Calculated properties

| formula | symmetry | case | theory | remark | atomic spin population (Voronoi partitioning) [electrons] |
|---|---|---|---|---|---|
| 4H-SiC | - | Be$_{\mathrm{Si}}$–B$_{\mathrm{C}}$ pair, 4H polytype, charge 0, spin 1/2, on the hexagonal site of Si and the quasi-cubic site of C, about Cs symmetry, nucleus: Si with 3 C at 1.87 to 1.90 Å and 1 B at 1.96 Å, 1.96 Å from the atom with the most spin, mean of 2 alike | DD-PBE0 on HSE06 geometries | this charge is never the stable one; probably depends on the cell's size | 0.027 |
| HfO2 | Pca21 | Al on Hf's site next to a vacancy of O, charge +2, spin 1/2, on the O site with 4 Hf at a mean 2.18 Å, about C1 symmetry, nucleus: Hf with 7 O at 2.05 to 2.28 Å, 3.7 Å from the atom with the most spin | PBEsol on HSE06 geometries | the electron may be partly the host's own | 0.000 |
| ordered Hf$_{0.5}$Zr$_{0.5}$O$_2$ | Pc | Sc$_{\mathrm{Hf}}$–Al$_{\mathrm{Hf}}$ pair, polar orthorhombic phase, Hf and Zr in alternate (001) planes, charge -1, spin 1/2, about C1 symmetry, nucleus: Hf with 7 O at 2.05 to 2.25 Å, 3.65 Å from the atom with the most spin | DD-PBE0 on HSE06 geometries | this charge is never the stable one | -0.001 |